Computed values

PbGeO2 (P4/nmm) by rev-vdW-DF2 => direction-averaged hole mass m<sub>h</sub> (harmonic mean) 1.492 mₑ
orthorhombic magnesium germanium nitride (Pna2<sub>1</sub>, No. 33), +3% biaxial strain in the (001) plane by vdW-DF-cx => direction-averaged hole mass m<sub>h</sub> (harmonic mean) 0.520 mₑ